DFT results

Calculations on Si impurity on the In site at the Au(001)/InP(001) interface (0.72×10¹⁴ atoms/cm²) with DFT (r2SCAN) (remark: a nearly equal site gives another shift; the Fermi level reaches a band edge; an idealized interface; this method failed its lab check on Si and Ge) yield a ΔΦ_Bn (doped − undoped) of -0.28 eV.